{"formula": "IGZO (ZnInGaO4)", "sg": "R3m, no. 160", "case": "Mn atom occupying an In lattice site, ordered approximant, q = +1 defect with 3 unpaired e⁻", "xc": "DFT-PBEsol", "remark": "its small supercell probably lowers the symmetry", "radial distance R of the 2 nearest O atoms from Mn [angstrom]": 1.95, "k_stretch(Mn–O) for the 2 nearest O atoms [eV/Å²]": 3.4, "d(Mn–O) for the 3rd–5th nearest O atoms [angstrom]": 1.96, "Mn–O bond-stretching force constant k (3rd–5th closest O atoms) [eV/Å²]": 3.0, "d(Mn–O) for the 6th nearest O atom [angstrom]": 1.98, "Mn–O stretching force constant for the 6th nearest O atom [eV/Å²]": 2.4}